Calculated properties

transition-state theory on HSE06-D3(BJ)//r2SCAN+rVV10 with a CCSD(T) cluster correction predicts that the reaction SiH3* → SiH2* + H* (decomposition of an adsorbed fragment; the group's H moves to a surface C atom that is two bonds from its site) at two neighbouring top atoms (C-SiH3 and bare C) on otherwise H-covered diamond(111) (in-plane supercell area of 0.88 nm²) (remark: r2SCAN+rVV10 missed its lab check on barriers) has a log₁₀ k at 700 °C (barrier crossing, k in s⁻¹) of 9.8, a log₁₀ k at 900 °C (barrier crossing, k in s⁻¹) of 10.3 and a log₁₀ k at 1100 °C (barrier crossing, k in s⁻¹) of 10.7.